Simulation summary

With HSE06, we obtain for a Hf-for-Y substitution next to a F-for-O substitution in cubic yttria [Ia-3] (charge -1, spin 1/2, on the Y site with 6 O at a mean 2.28 Å, about C1 symmetry, nucleus: Y with 6 O at 2.24 to 2.39 Å, 3.77 Å from the atom with the most spin) (remark: hardly checked against measurements for such a metal; the orbital term is left out, and may be large; the isotropic part lacks core polarization) a principal ⁸⁹Y hyperfine value (smallest in size) of -23.3 MHz, a principal ⁸⁹Y hyperfine value (middle in size) of -24.3 MHz and a principal ⁸⁹Y hyperfine value (largest in size) of -32.9 MHz.
With HSE06, we obtain for Mg on Zr's site next to Y on Zr's site in monoclinic ZrO2 [P21/c] (charge 0, spin 1/2, about C1 symmetry, nucleus: Y with 7 O at 2.17 to 2.40 Å, part of the defect, 3.23 Å from the atom with the most spin) (remark: the isotropic part lacks core polarization) a principal ⁸⁹Y hyperfine value (smallest in size) of -0.50 MHz, a principal ⁸⁹Y hyperfine value (middle in size) of -0.65 MHz and a principal ⁸⁹Y hyperfine value (largest in size) of -3.37 MHz.